pristine Co(0001), reaction Hf(NMe2)4 → Hf(NMe2)3* + NMe2* (Hf(NMe2)4 = tetrakis(dimethylamido)hafnium) at a full inhibitor layer of aniline (bound by aniline → C6H6N* + ½ H2; 2.0 per nm²), less one molecule per cell,, slab cell with a surface area of 1.47 nm² / rev-vdW-DF2//r²SCAN+rVV10 (remark: not checked against measurements) / ΔE$_{rxn}$ (separated reactants → adsorbed products): -1.60 eV
AlN(0001), with NH2 on three in four of the top Al atoms and NH3 on the rest, reaction N-H* + Si(nPr)(OMe)3 → N-Si(nPr)(OMe)2* + MeOH (Si(nPr)(OMe)3 = trimethoxy(propyl)silane), 1.00 nm² cell / r²SCAN+rVV10 (remark: not checked against measurements; the polar slab has an unscreened field) / ΔE$_{rxn}$ (separated reactants → adsorbed products): 0.24 eV / net reaction energy with reactants and products at infinite separation: 0.71 eV / ΔE$_{rxn}$ (separated reactants → separated products, surface annealed): 0.50 eV / byproduct desorption energy, E$_{des}$: 0.47 eV
TiN(111), with a full layer of O in the places of the next N, and H on one O in three, reaction O-H* + HfCp(NMe2)3 → O-Hf(C5H5)(NMe2)2* + HNMe2 (with further changes of bonds; HfCp(NMe2)3 = (cyclopentadienyl)tris(dimethylamido)hafnium), 0.93 nm² cell / RPBE//r²SCAN+rVV10 (remark: not checked against measurements; other bonds change too; the gaseous product is hardly bound there) / ΔE$_{rxn}$ (separated reactants → adsorbed products): 0.92 eV
reaction Al(CH3CH(CH2)CH3)(N(CH3)2)* → Al(N(CH3)2)* + CH3CH(CH2)CH3* on Al-terminated Al3Ti(110) / RPBE//rev-vdW-DF2 (remark: this method puts whole depositions too far uphill) / ΔE$_{rxn}$ (species adsorbed separately): 0.88 eV